## (001) orthorhombic SrHfO3 surface [Pnma, orthorhombic], 8.6 Å film
r2SCAN results
E_vac − E_VBM: 6.0 eV

## (010) orthorhombic Zn5S2Se2Te surface [Imm2, orthorhombic], 8.0 Å film
r2SCAN results
E_vac − E_VBM: 5.4 eV

## (11-20) rhombohedral GaAlO3 surface [R3c, rhombohedral], 7.3 Å film
RPBE results
E_vac − E_VBM: 6.9 eV

## (010) monoclinic CsGaSe3 surface [P21/c, monoclinic], 12.8 Å film
PBE0@PBE results
E_vac − E_VBM: 5.4 eV

## TiO2 [P3121], (10-11) surface, 7.8 Å film
HSE06 results
E_vac − E_VBM: 8.9 eV
lab value: TiO2 (phase not stated): ionisation energy 7.3 eV

## (100) orthorhombic Ga5P2As3 surface [Imm2, orthorhombic], 3.9 Å film
PBEsol results
E_vac − E_VBM: 5.4 eV

## BaClBr [P4/nmm], (100) surface, 9.9 Å film
rev-vdW-DF2 results
E_vac − E_VBM: 6.9 eV

## MoW2S6 [Cm], sheet, 2 layers
LDA results
remark: doubtful
E_vac − E_VBM: 5.6 eV